First-principles data

Calculations on an F atom (bonded to Cl; accepting an H bond from N; one of 3 alike) of intact adsorbed ClF3 on amorphous Si3N4 with 4.3 NH2 and 4.3 NH per nm² (coverage 0.86 per nm²) with r²SCAN+rVV10 (remark: one small patch, and a learned potential made the glass; the surface is metastable, as it has a lower form; at best metastable, as a reacted form is lower) yield a bonded F–Cl distance of 1.81 Å, a r(H···A) as hydrogen-bond acceptor from N–H of 1.96 Å and a z coordinate relative to the highest non-hydrogen atom of the slab without adsorbate of 1.0 Å.